DD-r²SCANH with spin-orbit coupling predicts that tetragonal zirconium germanate (No. 88) has a difference between the lowest direct and fundamental band gaps (E_dir − Eg) in DD-r2SCANH of 0.16 eV. DD-r²SCANH with spin-orbit coupling gives CdNb2O6 (Pbcn) a difference between the lowest direct and fundamental band gaps (E_dir − Eg) in DD-r2SCANH of 0.03 eV. DD-r²SCANH with spin-orbit coupling predicts that orthorhombic Bi₂TiO₅ (No. 36) has a difference between the lowest direct and fundamental band gaps (E_dir − Eg) in DD-r2SCANH of 0.02 eV. DD-r²SCANH with spin-orbit coupling gives tetragonal CsLiZnO₂ (No. 119) a difference between the lowest direct and fundamental band gaps (E_dir − Eg) in DD-r2SCANH of 0.04 eV. DD-r²SCANH with spin-orbit coupling predicts that Ba4Lu6O13 (Iba2) has a difference between the lowest direct and fundamental band gaps (E_dir − Eg) in DD-r2SCANH of 0.00 eV. DD-r²SCANH with spin-orbit coupling predicts that rhombohedral YSc(BO₃)₂ (No. 148) has a difference between the lowest direct and fundamental band gaps (E_dir − Eg) in DD-r2SCANH of 0.00 eV. DD-r²SCANH with spin-orbit coupling predicts that tetragonal CuZn₂GaTe₄ (No. 121) has a difference between the lowest direct and fundamental band gaps (E_dir − Eg) in DD-r2SCANH of 0.00 eV. DD-r²SCANH with spin-orbit coupling predicts that monoclinic Zr₂Se₃S₃ (No. 6) has a difference between the lowest direct and fundamental band gaps (E_dir − Eg) in DD-r2SCANH of 0.06 eV. DD-r²SCANH with spin-orbit coupling predicts that B3 beryllium telluride has a difference between the lowest direct and fundamental band gaps (E_dir − Eg) in DD-r2SCANH of 1.74 eV. DD-r²SCANH with spin-orbit coupling predicts that tetragonal Li₂HgSiO₄ (No. 121) has a difference between the lowest direct and fundamental band gaps (E_dir − Eg) in DD-r2SCANH of 1.08 eV. DD-r²SCANH gives rutile magnesium fluoride a difference between the lowest direct and fundamental band gaps (E_dir − Eg) in DD-r2SCANH of 0.00 eV. DD-r²SCANH with spin-orbit coupling predicts that orthorhombic La₄Ga₆O₁₅ (No. 46) has a difference between the lowest direct and fundamental band gaps (E_dir − Eg) in DD-r2SCANH of 0.00 eV.